Calculated properties

rev-vdW-DF2 gives tetragonal Ni3P a highest phonon frequency, without LO-TO splitting of 409 cm-1, a zero-point energy of 0.041 eV/atom and a vibrational entropy at 298 K per mole of formula units of 109.7 J/(mol K).